DFT results

PBEsol+D3(BJ)-ATM+SOC run on IrSF in P3m1, #156, 4 GPa finished: lowest zone-center optical phonon frequency (negative if imaginary) = 257.3 cm-1
PET-OMat-S (machine-learned potential) run on Hf₄Nb₄InGa in Cmmm, #65 finished: lowest zone-center optical phonon frequency (negative if imaginary) = 72.95 cm-1